Simulation summary

SbSe2 (space group C2/m, No. 12) by r2SCAN → electronic permittivity by r2SCAN 12.56
BaGe2O5 (space group Cmce) by r2SCAN → electronic permittivity by r2SCAN 3.77
BaCu2O2 (space group I41/amd) by r2SCAN → electronic permittivity by r2SCAN 5.54
Cs3TaO8 (space group I-42m, No. 121) by r2SCAN → electronic permittivity by r2SCAN 2.76
Ba3Ti3O12B2 (space group P-62m, No. 189) by r2SCAN → electronic permittivity by r2SCAN 4.59
Ag2SrGeS4 (space group I-42m, No. 121) by r2SCAN → electronic permittivity by r2SCAN 6.03
Ga4CdAs4S (space group R3m, No. 160) by r2SCAN → electronic permittivity by r2SCAN 10.18
Zn3CdS4 (space group P-43m, No. 215) by r2SCAN → electronic permittivity by r2SCAN 5.46
GaSiTe (space group R-3m, No. 166) by r2SCAN → electronic permittivity by r2SCAN 9.25
Mg4Te3Se (space group P-4m2, No. 115) by r2SCAN → electronic permittivity by r2SCAN 4.82
Ga2Si4O11 (space group P-1, No. 2) by r2SCAN → electronic permittivity by r2SCAN 2.47
SnLi2Se3 (space group Cc, No. 9) by r2SCAN → electronic permittivity by r2SCAN 5.20